According to r2SCAN+U, cubic Ac2CoGaO6 in Fm-3m, cubic has a G-modulus of 121 GPa and an elastic modulus (E) of 301 GPa.